{"compound": "germanium arsenide", "space_group": "Pbam, orthorhombic", "system": "temperature: 300", "method": "HSE06", "BTE-predicted c-direction phonon thermal conductivity κph at 300 K in HSE06 [W m⁻¹ K⁻¹]": 35.52}
{"compound": "AlCdSrNaS4", "space_group": "Pc, monoclinic", "method": "r2SCAN, for one domain at 0 K", "unsigned longitudinal piezoelectric modulus d in the c direction [pC/N]": 30.9}
{"compound": "Hg2GeTe4", "space_group": "I-4", "system": "temperature: 600, bands: hse06, carriers: electrons, doping: 19", "method": "AMSET without the carriers' screening of phonons (r2SCAN's bands fitted to HSE06's, with spin-orbit coupling)", "n-type Seebeck coefficient S (10¹⁹ cm⁻³, 600 K, AMSET) [uV/K]": -176, "maximum n-type power factor at 600 K (AMSET) [μW/(cm K²)]": 13.7, "n-type PF_max at 600 K (AMSET, best axis) [μW/(cm K²)]": 14.3, "thermoelectric power factor (PF) anisotropy ratio, best/worst axis, with electron doping optimised for the best axis (AMSET, T = 600 K)": 1.1, "maximum figure of merit zT under electron doping at 600 K using an assumed lattice thermal conductivity": 0.38}
{"compound": "Ti2W3Mo5Re4", "space_group": "P4/mmm", "method": "PBEsol", "formation energy per atom [eV/atom]": -0.16}
{"compound": "ZnCoRhO4", "space_group": "Imma", "system": "temperature: 300", "method": "HSE06", "κph at 300 K along the most thermally conductive direction, from the BTE at the HSE06 level [W m⁻¹ K⁻¹]": 55.56, "directionally averaged lattice thermal conductivity κL of the isotopically pure crystal at 300 K from the HSE06 phonon BTE [W m⁻¹ K⁻¹]": 55.02, "fraction of the scattering of heat-carrying phonons arising from four-phonon (4ph) processes in an HSE06 Boltzmann transport calculation at 300 K [%]": 4.6, "thermal-conductivity-weighted median phonon mean free path at 300 K from HSE06 BTE calculations [nm]": 203.6, "lattice thermal conductivity along the a axis at 300 K from the Boltzmann transport equation with HSE06 [W m⁻¹ K⁻¹]": 52.22, "κL along b at 300 K (BTE, HSE06) [W m⁻¹ K⁻¹]": 55.56}
{"compound": "BeZnSi2N4", "space_group": "I-4, tetragonal", "method": "HSE06", "computed smallest direct gap [eV]": 4.97, "mass density [g/cm³]": 4.18, "decomposition energy (negative if stable) [meV per atom]": 58}
{"compound": "SnCdGeAsP", "space_group": "P1, triclinic", "method": "HSE06", "magnetic moment per atom [Bohr magnetons per atom]": 0.00}
{"compound": "Hf-Zr-Cu-Au compound Hf2Zr2CuAu", "space_group": "P4/mmm, tetragonal", "method": "r2SCAN", "atomic volume [Å^3/atom]": 19.8}
{"compound": "UW4C4 (uranium tungsten carbide)", "space_group": "I4/m, tetragonal", "method": "r2SCAN", "remark": "the magnetic order is undecided", "magnetic moment per atom [Bohr magnetons per atom]": 0.18}
{"compound": "Ca-Zn compound Ca2Zn17", "space_group": "R-3m, rhombohedral", "method": "r2SCAN", "intermediate-to-maximum principal plasma frequency ratio": 1, "flat-surface solar absorptance [%]": 27, "luminous transmittance in daylight (10 nm film) [%]": 13, "localized surface plasmon resonance quality factor −ε1/ε2 at 633 nm": 0.27, "R at 633 nm [%]": 65, "reflectivity difference ΔR between polarisations at λ = 633 nm [points]": 1}
{"compound": "SOF7B(11-20) surface", "space_group": "R3m, rhombohedral", "method": "r2SCAN+rVV10", "ionisation energy [eV]": 8.92}
{"compound": "TiRuO4 (titanium ruthenium oxide)", "space_group": "Cmmm, orthorhombic", "method": "r2SCAN", "formation energy per atom [eV/atom]": -2.20}
{"compound": "tungsten sulfoselenide", "space_group": "Pnnm, orthorhombic", "method": "r2SCAN+D4", "shear modulus [GPa]": 37, "elastic modulus (E) [GPa]": 91}
{"compound": "HgZn2Be7Te10", "space_group": "P-4m2", "method": "r2SCAN+rVV10", "atomic volume [Å^3/atom]": 24.7}
{"compound": "TiTaO4 (titanium tantalum oxide)", "space_group": "Cmmm, orthorhombic", "method": "r2SCAN", "formation energy per atom [eV/atom]": -3.12}
{"compound": "Be5O5H", "space_group": "Cm, monoclinic", "method": "r2SCAN", "atomic volume [Å^3/atom]": 7.1}